Computed values

Crystal; Space group; Case; Method; Remark; Result; experiment
Y₂Sc₄AlIn₃N₁₀; No. 5; -; DFT (r2SCAN); -; "crystallographic density D_x 5.928 g/cm^3; mean NN distance 2.220 Å; unit-cell parameter a 5.610 Å; unit-cell edge length b 16.36 Å; lattice parameter c 5.606 Å; lattice parameter β (conventional cell) 108.9 degrees"; -
Pd₅Ag₄Zn(110); No. 123; 8.0 Å thick film; hybrid DFT (HSE06); doubtful; average DOS within approximately ±0.2 eV of the Fermi level 0.269 states/eV per atom; -
Na₃AuIn₂; No. 227; -; DFT (r2SCAN); -; average DOS within approximately ±0.4 eV of the Fermi level 0.333 states/eV per atom; -
MnGaAl₂(100); No. 139; 3.7 Å thick film; DFT (r2SCAN); doubtful: the cell's symmetry or starting geometry may have kept it from a lower structure; surface energy 1.55 J m⁻²; -
Ba₂CaPt₇B₂; No. 12; point defect V_Pt× (12-fold site), supercell of 36 atoms; DFT (r2SCAN); -; "average outward relaxation of the first-neighbor shell around the defect 0.007 Å; largest host-atom relaxation distance 0.057 Å"; -
CdSn₂Te₃(100); No. 139; 4.4 Å thick film; DFT (r2SCAN); -; "mean NN distance 2.907 Å; z_max − z_min of the slab's atomic positions 4.571 Å; minimum nearest-neighbour distance 2.856 Å"; -
Hf2Sn2S5Se3; P3m1; Al substituting for Sn (next to 3 S and 3 Se), 1 in 6; optB88-vdW; doubtful: it includes the strain energy of another functional's geometry; substitution energy E_sub -0.94 eV; -
Ba₂UMnS₆; No. 225; -; optB88-vdW+U; -; net spin moment 0.50 μB/atom; -
BeSe; -; sheet; TASK; -; CBM depth below vacuum 1.71 eV; -
CoCu₆; No. 166; -; DFT (r2SCAN); -; "unit-cell parameter a 2.514 Å; lattice parameter c 43.65 Å; crystallographic density D_x 9.181 g/cm^3; mean NN distance 2.514 Å; minimum nearest-neighbour distance 2.514 Å"; -
CaMgS₂O₈; No. 164; -; DFT (PBEsol); -; B_0 80 GPa; -
FePt₃Ga(010); No. 15; 7.2 Å thick film; DFT (PBEsol); doubtful; "average DOS within approximately ±0.2 eV of the Fermi level 0.940 states/eV per atom; spin polarization near the Fermi level -52.06 %"; -
Ge; No. 96; -; DFT (PBEsol); -; "calculated largest gap near E_F 0.407 eV; calculated energy gap between occupied and unoccupied states 0.407 eV"; -
stishovite (SiO₂); No. 136; (110) surface, 8.9 Å thick film; MVS; -; E_vac − E_VBM 8.26 eV; SiO2 (amorphous): ionisation energy = 9.4 eV
BaCa3Se4; P4/mmm; (110) surface, 6.1 Å film; rev-vdW-DF2; doubtful: it includes the strain energy of another functional's geometry; surface energy 0.43 J m⁻²; -
Fe₂Sn₁₃(001); No. 2; 15.7 Å thick film; DFT (r2SCAN); -; average DOS within approximately ±0.2 eV of the Fermi level 0.499 states/eV per atom; -
Au₃InAl(010); No. 11; 6.4 Å thick film; DFT (PBEsol); -; average DOS within approximately ±0.2 eV of the Fermi level 0.419 states/eV per atom; -
Ga₄AlPSb₄(100); No. 44; 8.5 Å thick film; rev-vdW-DF2; -; E_vac − E_VBM 4.61 eV; -
FePdNi4; C2/m; (110) surface, 6.4 Å film; hybrid DFT (HSE06); doubtful: the cells may be in different spin or electronic states, so their differences needn't come from the stated change; "average DOS within approximately ±0.2 eV of the Fermi level 0.264 states/eV per atom; spin polarization near the Fermi level -27.13 %; maximum local spin moment 3.511 μB"; -
VNiGe(001); No. 11; 13.4 Å thick film; DFT (r2SCAN); -; surface energy 2.59 J m⁻²; -
Ta₄C₂SeS₃; No. 6; -; HSE06+D3(BJ); -; ΔE_f -1.10 eV/atom; -
ScCrS₃; No. 148; point defect Lu_Sc, 1/6 substitution; DFT (LDA); -; "total spin magnetic moment of the cell 18 μB; maximum local spin moment 2.828 μB"; -
Ta₂Pd(100); No. 69; 12.7 Å thick film; DFT (r2SCAN); -; average DOS within approximately ±0.2 eV of the Fermi level 0.828 states/eV per atom; -
Ti₂W₂CN(100); No. 119; 8.4 Å thick film; r2SCAN+SOC; doubtful: it includes the strain energy of another functional's geometry; surface energy 2.21 J m⁻²; -